| Formula | Symmetry | Method | Result |
|---|---|---|---|
| sodium lead thorium sulfide (Na2Pb3ThS6) | C2/m | r2SCAN+rVV10 | energy above hull (E_hull) 8 meV per atom; cohesive energy (E_coh) 4.32 eV atom⁻¹; volumetric mass density 6.01 g/cc; SOC-corrected formation energy -1.219 eV atom⁻¹ |
| copper chromium tantalum oxide (CuCrTaO6) | P42nm | r2SCAN+U | energy above hull (E_hull) 75 meV per atom; volumetric mass density 7.04 g/cc; SOC-corrected formation energy -2.061 eV atom⁻¹ |